Computed values

r2SCAN+U+rVV10 predicts that K2NaScAl2V8Si14O46 in P1 has a formation enthalpy of -2.89 eV per atom. DFT (r2SCAN) gives GaIn2Hf3 in Pmm2 a net magnetization of 0.00 μB per atom. DFT (r2SCAN) predicts that CoU in Fd-3m has a formation enthalpy of -0.18 eV per atom. DFT (r2SCAN) gives MnMgCaN2 in P-3m1 a shear elastic modulus of 77 GPa and an elastic modulus (E) of 187 GPa.